ordered Cs<sub>0.5</sub>K<sub>0.5</sub>AcCl<sub>4</sub> (space group Imma, #74) | r2SCAN meta-GGA | formation energy: -2.6 eV/atom
Rh<sub>2</sub>Ni<sub>3</sub> intermetallic, film with its surfaces parallel to the (0001) planes, about 10 Å thick ({111} on the underlying cubic axes), with Co for the outermost Ni | DFT-LDA | work function: 5.3 eV